Simulation summary

HSE06 run on Be2GeO4 (No. 122) finished: heat of formation = -2.3 eV/atom
r²SCAN run on TiNbMo (No. 107) finished: volume per atom = 17 Å^3/atom
r2SCAN+rVV10 run on LiBa2CuAs2 (No. 187) finished: mass per unit volume = 5.35 g/cm3, energy relative to competing phases = 27 meV per atom, cohesion energy = 3.75 eV/atom
r²SCAN run on NiPtCuGa (No. 47) finished: magnetic moment per atom = 0.0 μB/atom
r2SCAN+rVV10 run on ThZrTe2 (P4/mmm) finished: magnetic moment per atom = 0.0 μB/atom
r2SCAN+rVV10 run on RhI2Cl (No. 36) finished: magnetic moment per atom = 0.0 μB/atom
BEEF-vdW against the same mixture run on VSiB (Cmcm), compare: mixture finished: E(compound) − E(competing-phase mixture) in BEEF-vdW = 17 meV per atom
HSE06 run on Sb2S3 (No. 11) finished: computed direct gap E_g^dir = 1.48 eV; vs observed: Sb2S3 (Pnma): smallest direct gap = 1.72 eV (single crystal, direct, optical absorption)
isotropic Eliashberg theory in r2SCAN run on Na2PdZnH6 (No. 225) finished: isotropic Eliashberg T_c (r2SCAN) = 7.6 K
r²SCAN run on LiNbMoO6 (P-421m) finished: computed Kane energy at the minimum direct band gap = 0.00 eV
an independent-particle absorption spectrum (r2SCAN+rVV10, shifted to HSE06's gap) run on K2MgH4 (No. 139), gap: HSE06, wavelength: 589, thickness: 500 finished: V-number = 23.7
r²SCAN run on CaY3ScSi3 (P-31m) finished: mass per unit volume = 3.78 g/cm3, energy relative to competing phases = 25 meV per atom, cohesion energy = 4.79 eV/atom, density of states at the Fermi level = 0.43 per eV per atom